DFT results

GaAlAsP [Pm] by MACE-MPA-0+D3(BJ) (machine-learned potential) => energy of mixing from GaAlAs2 and GaAlP2 in the Pmn21 structure 4.363 meV/atom